- AuBa₂As [R-3m]: HSE06 (remark: doubtful) direction-averaged hole mass m_h (harmonic mean) 1.317 m0
- ZrHf₂N₄ [C2/m]: GLLB-SC (remark: doubtful) direction-averaged hole mass m_h (harmonic mean) 0.769 m0
- TaCuO₃ [R-3c]: N12 (remark: doubtful) direction-averaged hole mass m_h (harmonic mean) 2.628 m0
- Pt₂Ti₂GeSi [R3m]: PBEsol direction-averaged hole mass m_h (harmonic mean) 0.716 m0, G_H 68.75 GPa, aggregate Young's modulus Y (VRH) 182.2 GPa, elastic modulus C11 278.8 GPa, elastic modulus C12 128.0 GPa
- ZrPbP₂O₈ [P-3m1]: r²SCAN (remark: doubtful) direction-averaged hole mass m_h (harmonic mean) 4.834 m0
- Al₄PAsSb₂ [R3m]: AK13 direction-averaged hole mass m_h (harmonic mean) 0.332 m0
- FeCsF₆ [R-3m]: LDA+U direction-averaged hole mass m_h (harmonic mean) 6.051 m0, highest spin moment of any atom 2.640 Bohr magnetons
- GaAl₃S₄Te₂ [Cm]: HSE06 direction-averaged hole mass m_h (harmonic mean) 1.694 m0, excess enthalpy over a mechanical mixture of I41md Ga₂S₂Te and I41md Al₂S₂Te 0.123 meV/atom
- BiRbCl₃F [Cm]: HSE06 (remark: doubtful) direction-averaged hole mass m_h (harmonic mean) 2.491 m0
- SnSc₂Se₄ [C2/m]: r²SCAN direction-averaged hole mass m_h (harmonic mean) 0.510 m0
- Al3P2As [P3m1]: r2SCAN+rVV10 direction-averaged hole mass m_h (harmonic mean) 0.333 m0
- SbNSe [P2₁/c]: PBEsol+D3(BJ) direction-averaged hole mass m_h (harmonic mean) 0.295 m0
- BeRbBr₂Cl [Cmc2₁]: r2SCAN+D3(BJ) (remark: doubtful) direction-averaged hole mass m_h (harmonic mean) 1.727 m0
- AlScTe₃ [P2₁/m]: PBEsol (remark: doubtful) direction-averaged hole mass m_h (harmonic mean) 1.116 m0
- Ag₂SiTe₃ [P2₁/c]: PBEsol (remark: doubtful) direction-averaged hole mass m_h (harmonic mean) 0.569 m0
- LiNa₂BrI₂ [Cmcm]: PBEsol (remark: doubtful) direction-averaged hole mass m_h (harmonic mean) 0.816 m0
- LuLi₃Br₆ [R3]: LDA direction-averaged hole mass m_h (harmonic mean) 0.913 m0
- Ca2SrI6 [P-62m]: PBEsol (remark: doubtful) direction-averaged hole mass m_h (harmonic mean) 2.930 m0
- Zn₃PbSe₃Te [R3m]: r²SCAN (remark: doubtful: the gap is so narrow that the bands may be inverted) direction-averaged hole mass m_h (harmonic mean) 0.319 m0
- HfCdAg₂Se₂Te₂ [Fmm2]: r2SCAN+rVV10 direction-averaged hole mass m_h (harmonic mean) 0.632 m0
- Cs2SrZnBr6 [Fm-3m]: r²SCAN (remark: doubtful) direction-averaged hole mass m_h (harmonic mean) 1.375 m0
- BeBa₃N₂O [P4/mmm]: rMGGAC (remark: doubtful) direction-averaged hole mass m_h (harmonic mean) 0.945 m0
- SnCaO₂S [P4mm]: LDA (remark: doubtful) direction-averaged hole mass m_h (harmonic mean) 1.138 m0
- La6N2O2SeS3 [Cm]: r²SCAN (remark: doubtful) direction-averaged hole mass m_h (harmonic mean) 2.807 m0